Computed values

Calculations on RhCl(PF3)2* + Al* -> Rh(PF3)2* + AlCl* on Rh (100) with RPBE//rev-vdW-DF2 (remark: this method puts whole depositions too far uphill; a bond is so stretched that an adsorbate may be little more than its pieces; a ligand is bound by another atom than usual) yield a reaction energy (each species adsorbed separately) of -0.56 eV. With r²SCAN+rVV10//rev-vdW-DF2, we obtain for cyclo[C(CH2CH)CHCHCHCH]* + * → cyclo[C(CH2C)CHCHCHCH]* + H* over Ir(100) (remark: not checked against measurements) a reaction energy (each species adsorbed separately) of -0.25 eV. With r²SCAN+rVV10//rev-vdW-DF2, we obtain for the reaction Cu(CH3)* + H* → Cu* + CH4* on Al/Cu-terminated θ-CuAl2(101) (remark: this method puts whole depositions too far uphill) a reaction energy (each species adsorbed separately) of -0.12 eV. With rev-vdW-DF2//r²SCAN+rVV10, we obtain for the reaction CH3* + H* → CH4(g) (recombinative desorption) at two top atoms that face each other across a trough (Ge-CH3 and Ge-H) on Ge(110) with H termination away from the reaction site (1.36 nm² supercell) (remark: not checked against measurements; a state with two lone dangling bonds may have a lower, spin-polarized form) a reaction energy (to the separated products) of 1.04 eV, a reaction energy (to the adsorbed products, before desorption) of 0.95 eV and a desorption energy of the gaseous product of 0.10 eV. Calculations on breakdown of CHC already adsorbed on Si/Ti-terminated Ti5Si3(0001) into CH* and adsorbed C with optB88-vdW//rev-vdW-DF2 (remark: not checked against measurements; the program warned about an electronic state; an adsorbed atom has sunk below the surface) yield a reaction energy (each species adsorbed separately) of -2.00 eV. Calculations on the reaction CF3C(O)CC(CF3)O* → CF2C(O)CC(CF3)O* + F* on Al/Cu-terminated η2-CuAl(001) (axes b < c < a) with rev-vdW-DF2 (remark: not checked against measurements) yield a reaction energy (each species adsorbed separately) of -1.92 eV. Calculations on the step CH3OH* + F* → CH3O* + HF* on Ru(0001) with a preadsorbed F coverage of 11.8 nm⁻² (supercell area of 1.02 nm²) with rev-vdW-DF2 (remark: not checked against measurements; an adsorbed state may be short-lived) yield a reaction energy (each species adsorbed separately) of -0.26 eV. With r²SCAN+rVV10, we obtain for the reaction Si-O + NH3 → Si-NH2 + H-O of one molecule with one Si-O bond in a-SiO2 after densification (attack on Si bonded to 4 O, cleaving one typical 1.61 Å bond to O that bridges 2 Si at 148°) (remark: this method missed its lab check on reaction energies; the glass is a bond-switching model; other bonds change too) a reaction energy (from the free gas and the empty glass, negative if favourable) of 1.31 eV. With RPBE//rev-vdW-DF2, we obtain for the reaction SiH2CH2CHCH2* → CH2CHCH2* + SiH2* on Ni/Si-terminated NiSi(010) (axes b < a < c) (remark: not checked against measurements) a reaction energy (each species adsorbed separately) of -0.02 eV. With r²SCAN+rVV10//rev-vdW-DF2, we obtain for Al–N(CH3)2 bond cleavage in Al(N(CH3)2)(Cp)*, giving Al(Cp)* and N(CH3)2*, on Al-terminated Ni2Al3(10-11) (remark: this method puts whole depositions too far uphill) a reaction energy (each species adsorbed separately) of 0.04 eV. Calculations on the reaction Ni(tmeda)(CH3)Cl* → Ni(tmeda)Cl* + CH3* on Al-terminated NiAl(100) (tmeda: tetramethylethylenediamine) with r²SCAN+rVV10//rev-vdW-DF2 (remark: this method puts whole depositions too far uphill; a bond is so stretched that an adsorbate may be little more than its pieces) yield a reaction energy (each species adsorbed separately) of -1.38 eV. Calculations on the reaction Br* + H* → HBr(g) (recombinative desorption) at the two atoms of the upper terrace's last dimer (Si-Br and Ge-H) on otherwise clean silicon (001) surface with (2×1) terraces separated by rebonded SB steps (4.73 nm² supercell) with RPBE//r²SCAN+rVV10 (remark: not checked against measurements; a structure isn't fully relaxed; the steps were kept buckled, though a level form with spins is lower in some methods) yield a reaction energy (to the adsorbed products, before desorption) of 2.07 eV. With optB88-vdW//rev-vdW-DF2, we obtain for the SiCH3* + H* → CH4* + Si* step on the Co/Si-terminated (110) facet of CoSi2 (remark: not checked against measurements) a reaction energy (each species adsorbed separately) of 0.41 eV. With optB88-vdW//rev-vdW-DF2, we obtain for the reaction SiBrCH3* → CH3* + SiBr* on Mo/Si-terminated tetragonal MoSi2(110) (remark: not checked against measurements) a reaction energy (each species adsorbed separately) of 0.32 eV. Calculations on the reaction Al(CH3)2(Cp)* → Al(CH3)(Cp)* + CH3* on Al-terminated D023-ZrAl3(110) with optB88-vdW//rev-vdW-DF2 (remark: this method puts whole depositions too far uphill) yield a reaction energy (each species adsorbed separately) of -0.08 eV. Calculations on the dissociation of adsorbed SiClN(CH3)2 to adsorbed N(CH3)2 and SiCl on Sc/Si-terminated ScSi(010) (c < a < b setting) with RPBE//rev-vdW-DF2 (remark: not checked against measurements; a bond is so stretched that an adsorbate may be little more than its pieces) yield a reaction energy (each species adsorbed separately) of -0.89 eV.